At the WC level, hexagonal OsRe<sub>7</sub> [P-6m2] (remark: doubtful: it includes the strain energy of another functional's geometry) shows an alloy formation energy referenced to the P63/mmc phases of rhenium and osmium of -31.20 meV per atom.